Simulation summary

1. PtNi2Si4 (No. 166): r2SCAN meta-GGA E_form -0.48 eV/atom